r²SCAN predicts that orthorhombic SrCu2O3 [No. 65] has a root-mean-square displacement of Sr along one axis at 298 K of 0.081 Å, a root-mean-square displacement of Cu along one axis at 298 K of 0.079 Å and a root-mean-square displacement of O along one axis at 298 K of 0.092 Å.

r²SCAN predicts that monoclinic AuCrSe4 [No. 10] (at 300 kelvin) has a wavenumber below which modes carry 50% of the heat in a polycrystal with 100 nm grains of 64 1/cm and a wavenumber below which modes carry 90% of the heat in a polycrystal with 100 nm grains of 108 1/cm.